Calculated properties

compound & space group & system & theory & remark & result \\
\hline
low-density non-crystalline InGaZnO4 (mass density 5.24 g/cm³) & - & O atom (bonded to 1 In and 2 Zn; 3.82 Å from the defect) at interstitial H (charge +1; as a hydroxyl; nearest metals Zn at 2.5 Å, Zn at 2.6 Å, Zn at 2.6 Å, In at 2.7 Å and In at 3.2 Å) & DFT-r2SCAN & not checked against measurements; a learned potential made the glass; includes a lasting rearrangement of the glass; without the cell's charged background, about 0.2 eV higher per unit of positive charge; with the core hole its sign may differ & initial-state contribution to the O 1s binding energy shift from the average over O atoms in the defect-free film -0.54 eV; change in the atom's initial-state O 1s binding energy on introducing the defect 0.05 eV \\
the reaction 2 Ni(tmeda)Cl2(g) + 8 SiHCl3(g) → Ni2Si(s) + 2 tmeda(g) + 7 SiCl4(g) + 4 H2(g) & - & tmeda: tetramethylethylenediamine & ωB97M-V with measured sublimation enthalpies and rev-vdW-DF2's formation energy of the solid & this method missed its lab check & 298 K reaction enthalpy -2.39 eV \\
4H-silicon carbide & P6_3mc, hexagonal & Pt_Si, Si_h site, net magnetic moment 2 μB when the charge is 0 and 3 μB when it is -1 & HISS & the spin is unsure & mass-weighted displacement ΔQ between charge states 0 and -1 0.71 amu^½ Å; maximum ionic displacement between the 0 and -1 charge states 0.08 Å \\
GaN (gallium nitride) & - & Pt_i, using elemental reference phases for the atomic chemical potentials & r²SCAN with HSE06 band edges & a lower state may be missing; not checked against measurements & formation energy with the Fermi level at midgap 7.05 eV; most stable charge state with the Fermi level at midgap 0.00 e \\
SiO2 on strained Si0.75Ge0.25(001) lattice-matched in plane to Si & - & Si atom (bonded to 1 O at 1.64 Å and 3 Si at 2.31 to 2.34 Å; 2.4 Å into the Si0.75Ge0.25 from the interface) in a stack & PBEsol ΔSCF on HSE06 geometries & atoms' shifts narrowly missed their lab check; one small model of the interface; the alloy is an ordered stand-in; the frozen core made Si's shifts 12% too large in test molecules & Si 2p binding energy shift relative to the average inside the Si0.75Ge0.25 layer 0.40 eV; initial-state Si 2p binding-energy shift with respect to the average line position in the Si0.75Ge0.25 interior 0.01 eV; final-state screening component of the Si 2p XPS shift from the mean line in the bulk-like region of the Si0.75Ge0.25 0.39 eV \\
HNMe2 adsorbed on β-Si3N4(0001) with 6.0 F and 6.0 NH per nm² & - & coverage 0.67 per nm², intact & HSE06-D3//r²SCAN+rVV10 & not checked against measurements & binding energy to the surface (negative if bound) -0.55 eV \\
clean α-Al2O3(0001) slab & - & Si atom (bonded to 3 O of the surface) of reacted SiH2 (split into Si (on O) and 2 × H (on Al)), areal coverage of 0.73 per square nanometer & r²SCAN ΔSCF on r²SCAN+rVV10 geometries & its lab check passed, but had no case like this; other products may be lower & Si 2p3/2 XPS peak position on a binding-energy scale zeroed at the adsorbate-free surface's vacuum level and calibrated with one measured line 106.33 eV \\
Si adatom on NiSi(011) (MnP prototype, Si-terminated) & - & bulk-terminated, minimum-surface-energy termination & RPBE & the same calculation in r2SCAN missed its lab check on pure metals' adatoms & migration barrier along [100] 0.63 eV; Q_∥ (E_f + E_m) for diffusion parallel to [100], stoichiometric crystal at 300 °C 0.83 eV; migration energy E_m for motion across [100] 0.22 eV; E_a of diffusion ⊥ [100], formation energy included, stoichiometric crystal at 300 °C 0.43 eV \\
gaseous RhCp(N2) & - & name: (cyclopentadienyl)(dinitrogen)rhodium & B2GP-PLYP-D3(BJ)//ωB97X-D3(BJ) & not checked against measurements; a ground state's spin is unsure & adiabatic ionisation energy 6.37 eV; vertical first electron affinity 1.14 eV; adiabatic electron affinity EA_ad 1.41 eV \\
α-cristobalite SiO2(101) with 4.9 single silanols per nm² & - & C atom (in C6H17N2OZr; bonded to 2 H, N and C; one of 2 alike) of the adsorbed product of the step O-Zr(NEtMe)3* + H2O → O-Zr(NEtMe)2(OH)* + HNEtMe (earlier: Zr(NEtMe)4 binds at O-H and loses NEtMe as HNEtMe), coverage 0.61 per nm² & PBEsol ΔSCF on r²SCAN+rVV10 geometries & not checked against measurements; the product may have lower forms & core-level C 1s binding-energy shift (relative to C bonded to 2 H, N and C in gaseous Zr(NEtMe)4) -0.17 eV \\
Si (silicon) & - & N_Si-O_i complex, charge 0, spin 1/2, about C1 symmetry, nucleus: Si with 3 Si at 2.32 to 2.33 Å, with the most spin & r²SCAN on HSE06 geometries & - & spin density integrated over the atom's Voronoi cell 0.560 electrons \\
a shorted capacitor of wurtzite Al0.67Sc0.33N (0001) between Pt(111) electrodes & - & 8 cation planes thick, ordered alloy with zigzag chains of the rarer cation, fcc Pt strained to fit the film, abrupt single-domain model, with 2/3 N added for each outermost cation at its top interface & r²SCAN+rVV10 & not checked against measurements; an electrode reconstructed & up-minus-down polarization difference in n-type SBH, averaged over both electrodes -0.21 eV; ΔE (P_up state minus P_down state) -0.72 J/m2; bias V_TE on the top electrode for degenerate ±P states (linear approximation) 0.34 V \\
an O vacancy holding one H in amorphous In-Ga-Zn oxide (In:Ga:Zn = 3:2:1) & - & - & DFT-HSE06 & a learned potential made the glass; not checked against measurements; leaves out levels buried in the valence band; some of its traps are shallow in r2SCAN, and may ionise in a larger cell & site-to-site spread (SD) of the occupied defect Kohn-Sham eigenvalue, charge state -1 0.40 eV \\
amorphous InGaZnO_x (In/Ga/Zn molar ratio 1/1/2) & - & Zn atom (bonded to 4 O; 3.78 Å from the defect) at an O vacancy holding one H (charge -1; as H on metal; the missing O was bonded to 1 In, 1 Ga and 2 Zn; nearest metals In at 1.7 Å, In at 2.1 Å, Zn at 2.2 Å, Ga at 2.7 Å and Zn at 3.2 Å) & DFT-r2SCAN & such values missed their lab check; a learned potential made the glass; metals trap two of the electrons, and in HSE06 such forms are almost never as stable as charge +1; includes a lasting rearrangement of the glass & ⁶⁷Zn quadrupolar coupling constant C_Q -24.2 MHz; η_Q 0.50 \\
Al3Sc(111) / TaN(0001) (WC type, N-terminated) coincidence interface containing interstitial B & - & ground-state interstitial site, one solute per 0.87 nm² of interface, 1:4 surface-cell match, rotation angle 0°, TaN under -1.6% and -1.6% in-plane strain & DFT-r2SCAN & not checked against measurements; an idealized interface, with no sites tried inside the TaN & interstitial segregation energy with respect to bulk Al3Sc (negative if segregation is exothermic) 0.14 eV \\
VO(CH3)Cl2···Al(CH3)2Cl product complex formed by gas-phase ligand exchange between VOCl3 and Al(CH3)3 & - & spin singlet & r²SCAN-D4//ωB97X-D3(BJ) & not checked against measurements & H − H(separated reactants) at 298 K -111.6 kJ/mol \\